Compound, Space group, System, Functional, Remark, Result
Ga₂In₄Se₅S, "P3m1, trigonal", "uniaxial strain ∥ [11̄00]: +2.4%, transverse dimensions constant", HSE06+D3, -, mean nearest-neighbour (NN) spacing 2.567 Å; smallest first-neighbour distance of sulfur 2.528 Å; longest S bond length in the first coordination shell 2.539 Å
C6H4Br2O2Se, Pc, at 1.5 GPa, HSE06+D3(BJ), -, electron effective mass 1.06 m₀
PbSi2C2, R3m, -, rev-vdW-DF2, -, DOS within ~0.2 eV of EF 0.205 states/eV per atom
ScTiBr₆, "R3̄, rhombohedral", -, GGA-PBEsol, without LO-TO splitting, highest phonon wavenumber at q = 0 (without LO–TO splitting) 256 cm⁻¹
TaZrHfSe₆, "Cm, monoclinic", -, HSE06+D3(BJ), -, V/N 22 A^3/atom
Ni₃Pt₃Co, "Imm2, orthorhombic", -, PET-OMat-S (machine-learned potential), without LO-TO splitting, highest phonon wavenumber at q = 0 (without LO–TO splitting) 249 cm⁻¹
HfTi₃CN₃, "P4/mmm, tetragonal", uniaxial strain ε = +4.5% along [110], r²SCAN, -, average transverse strain -0.986 %
HfGe₂, "Cmcm, orthorhombic", -, r²SCAN, -, DOS within ~0.2 eV of EF 0.279 states/eV per atom
Ag4InGaAl2S8, Amm2, -, r²SCAN, -, strong-absorption onset (α = 10 μm⁻¹) 3.341 eV; reflectivity at 589 nm 19.70 %; refractive index at a wavelength of 589 nm 2.593; imaginary refractive index (589 nm) 0.090; refractive index at a wavelength of 193 nm 2.599; imaginary refractive index (193 nm) 1.531
W₂TaS₆, "Cm, monoclinic", uniaxial strain ε = +0.8% along [010], GAM, -, theoretical band gap Eg 0.0 eV
cubic CuLaO₃, -, at a pressure of 4 GPa, HSE12s, -, DOS within ~0.2 eV of EF 0.170 states/eV per atom
Mo₂Cr₄V, "R3̄m, rhombohedral", -, RPA@r2SCAN, -, formation energy from the elements 0.0 eV/atom
CF₄, "Cmc2₁, orthorhombic", at a pressure of 2 GPa, HSE06+D3, -, longest C bond length in the first coordination shell 1.325 Å; relative volume change -16.25 %
Ta₂SrO₆, "P4/mmm, tetragonal", -, HSE, -, unit cell dimension a 3.929 Å; lattice parameter c 7.957 Å; crystal density 7.375 g/cc; mean nearest-neighbour (NN) spacing 2.044 Å; smallest first-neighbour distance of tantalum 1.906 Å; longest Ta bond length in the first coordination shell 2.073 Å
GaAg, "Pm3̄m, cubic", -, GAM, -, DOS within ~0.2 eV of EF 0.373 states/eV per atom; Fermi velocity averaged over the Fermi surface 11.71 10⁵ m/s
La3Rh4Ge4, Immm, -3% biaxial strain in the (001) plane, GGA-PBEsol, -, DOS within ~0.4 eV of EF 0.539 states/eV per atom; E_strain 20.27 meV atom⁻¹; ⟨σ∥⟩ (tension positive) -5.568 GPa
C₃₂H₁₆B₂Co₂O₈, "P1̄, triclinic", uniaxial strain ε = +2.4% along [100], rVV10, doubtful: the result may have an error that comes from the set-up or the analysis, longest C bond length in the first coordination shell 1.548 Å
Au₂Ta, "Cmmm, orthorhombic", -, v2-sregTM, -, DOS within ~0.2 eV of EF 1.001 states/eV per atom
V₂Ba₃O₇, "I4/mmm, tetragonal", "AFM, alternating (100) planes", r²SCAN, -, magnetization M 0.0 μB per atom
Zr₇Hf, "Immm, orthorhombic", -, GGA-PBEsol, -, DOS within ~0.2 eV of EF 1.079 states/eV per atom
AlIn₃O, "Pm3̄m, cubic", -, mBEEF, -, theoretical band gap Eg 0.0 eV
Hg₃Ni₂Y₃, "P6̄2m, hexagonal", -, MACE-MPA-0 (machine-learned potential), -, formation energy from the elements -0.5 eV/atom
Nb₂GaScO₈, "P1̄, triclinic", -, r²SCAN, -, longest Ga bond length in the first coordination shell 2.125 Å
NiAuCu3In, P-6m2, -, TM, -, DOS within ~0.2 eV of EF 0.380 states/eV per atom